{"formula": "added copper atom in amorphous SiO2 of normal density made by bond switching", "case": "charge -1, Fermi level at mid-gap, mean over cells' lowest sites", "xc": "PBEsol on r2SCAN geometries", "remark": "not checked against measurements; the glass is a bond-switching model", "solution energy (against bulk Cu) [eV]": 4.23, "solution energy (against a free Cu atom) [eV]": 0.16}
{"formula": "CuAl2", "sg": "I4/mcm", "case": "Ge dopant on an Al site", "xc": "r²SCAN", "remark": "not checked against measurements", "solution energy (against bulk Ge and bulk Al) [eV]": 0.56}
{"formula": "HfN", "sg": "Fm-3m", "case": "Mn dopant on a Hf site", "xc": "r²SCAN", "remark": "not checked against measurements", "solution energy (against bulk Mn and bulk Hf) [eV]": 1.96}
{"formula": "RuSi", "sg": "Pm-3m", "case": "interstitial C, most stable site, C next to 2 Si and 4 Ru, C taken from CH4 with release of H2", "xc": "PBEsol on rescaled r2SCAN geometries", "remark": "not checked against measurements", "solution energy (without zero-point energy) [eV]": 4.74, "solution energy (with zero-point energy from r2SCAN) [eV]": 4.22}
{"formula": "hydrogenated amorphous SiC with 42 atomic percent hydrogen (simulated as Si40C44H60)", "case": "one CO molecule, at one cell's lowest site, centred 2.84 Å from the nearest atom of the undisturbed glass, closest contact O to H 2.60 Å", "xc": "r2SCAN+rVV10", "remark": "not checked against measurements; the glass is a bond-switching model; for the intact gas, which may also react with the glass", "solution energy (from the free gas, negative if bound) [eV]": -0.35, "zero-point correction to the solution energy [eV]": 0.02}
{"formula": "AuAl2", "sg": "Fm-3m", "case": "V_Au–C complex, C next to 6 Al, including the vacancy's formation, C taken from CH4 with release of H2, removed Au referred to the pure element", "xc": "r2SCAN+rVV10 on rescaled r2SCAN geometries", "remark": "not checked against measurements", "solution energy (without zero-point energy) [eV]": 4.76, "solution energy (with zero-point energy from r2SCAN) [eV]": 4.14}
{"formula": "TaC", "sg": "Fm-3m", "case": "O trapped at a vacancy of Ta, O next to 5 Ta, host C displaced off the lattice sites, including the vacancy's formation, O taken from O2 gas, removed Ta referred to the pure element", "xc": "RPBE on rescaled r2SCAN geometries", "remark": "not checked against measurements", "solution energy (without zero-point energy) [eV]": 2.81, "solution energy (with zero-point energy from r2SCAN) [eV]": 2.82}
{"formula": "interstitially incorporated Bi in amorphous Al2O3", "case": "charge +3, Fermi level at mid-gap, mean over cells' lowest sites", "xc": "PBEsol on r2SCAN geometries", "remark": "not checked against measurements; a learned potential made the glass; the glass settled further in some cells", "solution energy (against bulk Bi) [eV]": 2.95, "solution energy (against a free Bi atom) [eV]": 0.05}